In experiments on Li2MoO4 (R-3), a = 14.24 Å.
Task: estimate the RPBE result for Li2MoO4 in R-3.
Answer: a 14.778 Å and c 9.861 Å

Task: estimate the HSE06+D3 result for CsLiSO₄ (lithium caesium sulphate) in #62.
Answer: theoretical band-gap energy 7.30 eV

Measurements on BaO (Fm-3m) find a = 5.523 Å (face-centred cubic).
Q: What does HSE06+D3 give for rock salt baria?
A: The a is 5.462 Å.

Q: What does PBEsol give for Cr3Si in Pm-3n?
A: The magnetization M is 0.00 μB/atom.